DFT results

At the r2SCAN+rVV10 level, the band of the Si-H stretch of SiH bonded to three Si (3 modes per cell) at the reacting site after the step SiH2Cl2(g) → SiHCl2* + H* (at two bonded surface atoms (bare Si and bare Si)) on H/Si(110) (H-capped everywhere but the reacting site) (simulation cell of 1.3 nm²) (remark: the product may have lower forms) shows an average interatomic distance in the bonds that stretch of 1.492 Å and a longitudinal interatomic force constant (Cartesian IFC) of the bond of 16.0 eV/Å².

At the DFT-r2SCAN level, a B dopant on a Ga site in zinc-blende GaAs (defect charge of 0) shows a q$_{Bader}$(As) averaged over 4 atoms 2.2 Å from the defect center of -0.54 e and a q$_{Bader}$(Ga) averaged over 11 atoms 3.9 Å from the defect center of 0.66 e.

At the RPBE-D3//r2SCAN+rVV10 level, acetylacetone (enol) adsorbed on amorphous SiO2 with 2.1 OSiMe3 and 2.1 OH per nm² (coverage 0.69 per nm², reacted: C6H11O2 (with CH3 from the surface, on Si)) (remark: not checked against measurements; one small patch, and a learned potential made the glass; the surface is metastable, as it has a lower form; other products may be lower) shows an E$_{ads}$ for reactive adsorption from the gas phase (negative if exothermic) of -0.80 eV.

According to RPBE//r2SCAN+rVV10, the reaction SiH3CH3(g) → SiH3* + CH3* (dissociative adsorption; SiH3 goes to the Ge atom and CH3 to the Si atom) at neighbouring atoms of two dimers in one row (bare Si and bare Ge) on otherwise H-covered Si(001)-2×1 (2.36 nm² cell) (remark: not checked against measurements) has an adsorption energy of the reactant before it reacts (negative values mean binding) of -0.01 eV and a reaction energy with the separated reactants as the zero of energy, to the product of -1.73 eV.

According to r2SCAN-D4//PBE0-D3(BJ), the gas-phase reaction [BCl2(NEtMe)]2 → 2 BCl2(NEtMe) (remark: not checked against measurements) has a dissociation enthalpy at 298 K of 43.2 kJ/mol.

According to HISS, O vacancy in amorphous In–Ga–Zn–O with a cation ratio In:Ga:Zn of 1:1:2 (N = 162 atoms, sample 8, E$_F$ − E$_{CBM}$ = 0, with respect to ½O$_2$) (remark: a learned potential made the glass; not checked against measurements; corrected for the glass's own relaxation) has an E$_{form}$,min + E$_{mig}$ (long-range), charge +2 of 4.84 eV.

According to r2SCAN+rVV10//rev-vdW-DF2, atomic Cl adsorbed on Si-terminated CoSi2(111) precovered with 8.1 Cl per nm² (1.12 nm² cell) (remark: the same calculation in rev-vdW-DF2 missed its lab check on clean surfaces; the surface itself rearranges) has an adsorption energy ΔE$_{ads}$ (exothermic negative) of -1.68 eV and a ΔE$_{ads}$ relative to the clean surface (positive = weaker adsorption) of 1.68 eV.

According to r2SCAN on r2SCAN+rVV10 geometries, intact adsorbed ZrCp(NMe2)3 on bare, unpassivated (100) TiN (adsorption density 0.86 nm⁻²) has a work function after adsorption of 2.47 eV.